Computed values

compound & symmetry & system & functional & result \\
\hline
NbMoTe$_{4}$ (niobium molybdenum telluride) & - & ultrathin sheet & optB88-vdW & electron work function 5.09 eV \\
Na6LiAuS4 & C2/m & - & DFT (PBE) & calculated minimum direct band gap 2.751 eV \\